Simulation summary

| Compound | Case | Functional | Remark | Result |
|---|---|---|---|---|
| V_O near the interface of orthorhombic HfO2 with its (100) face on amorphous SiO2 | 5.7 Å into orthorhombic HfO2 from interface 2, site bonded to 3 Hf | HSE06 | one site in one model; a metastable level; this method missed its lab check | vertical trap level above EV of orthorhombic HfO2 for charge -1 to -2 6.08 eV; ionic relaxation energy in charge state -2 after a vertical transition from charge state -1 0.80 eV; vertical trap level above EV of orthorhombic HfO2 for charge -2 to -1 4.39 eV; ionic relaxation energy in charge state -1 after a vertical transition from charge state -2 0.90 eV; mass-weighted distortion ΔQ (-1/-2) 3.9 amu^½ Å |
| an O vacancy near the interface of orthorhombic HfO2(100) on amorphous Al2O3 | 5.8 Å into the orthorhombic HfO2 from interface 2, at a site bonded to 3 Hf | HSE06 | one site in one model; this method missed its lab check | vertical trap level above EV of orthorhombic HfO2 for charge +1 to 0 5.15 eV; ionic relaxation energy in charge state 0 after a vertical transition from charge state +1 1.01 eV; vertical trap level above EV of orthorhombic HfO2 for charge 0 to +1 3.06 eV; ionic relaxation energy in charge state +1 after a vertical transition from charge state 0 1.08 eV; mass-weighted distortion ΔQ (+1/0) 3.7 amu^½ Å |